DFT results

With r2SCAN+rVV10, we obtain for a Br substitutional on Se in ordered GeSe0.75S0.25 [P-1] (ordered alloy, Wyckoff position 2i, coordinated by 3 Ge at an average distance of 2.56 Å) a QTAIM charge of the Br atom with the defect in the +1 charge state of -0.51 e and a QTAIM charge of the Br atom with the defect in the -1 charge state of -0.58 e.